DFT results

Within transition-state theory on optB88-vdW//r²SCAN+rVV10, H2 adsorbed on amorphous SiO2 with 4.1 OH per nm², carrying the product of O-H* + Mo(cht)(CO)3 → O-Mo(CO)3(cht·H)* (1.45 nm² cell) (remark: not checked against measurements; one patch of a glass that a learned potential made; the slab has a lower form) is found to have a Arrhenius activation energy of molecular desorption (250 °C) of 0.09 eV, a log10 of the rate constant of molecular desorption in s⁻¹ (150 °C) of 12.2, a log10 of the rate constant of molecular desorption in s⁻¹ (250 °C) of 12.5, a log10 of the rate constant of molecular desorption in s⁻¹ (350 °C) of 12.6 and a log10 of the rate constant of molecular desorption in s⁻¹ (450 °C) of 12.7. Within transition-state theory on r²SCAN+rVV10, bis(tert-butylimido)bis(dimethylamido)molybdenum adsorbed on a full inhibitor layer of butanal (bound by butanal → C4H8O*; 0.9 per nm²) on non-crystalline Si3N4 with 4.3 surface NH2 and 4.3 surface NH per square nanometer (1.16 nm² periodic slab model) (remark: not checked against measurements; crowded by its periodic images; one patch of a glass that a learned potential made; the slab has a lower form; with estimated vibrations) is found to have a Arrhenius activation energy of molecular desorption (250 °C) of 1.12 eV, a log10 of the prefactor of molecular desorption in s⁻¹ (250 °C) of 19.7, a log10 of the rate constant of molecular desorption in s⁻¹ (150 °C) of 6.3, a log10 of the rate constant of molecular desorption in s⁻¹ (250 °C) of 8.9 and a log10 of the rate constant of molecular desorption in s⁻¹ (350 °C) of 10.6.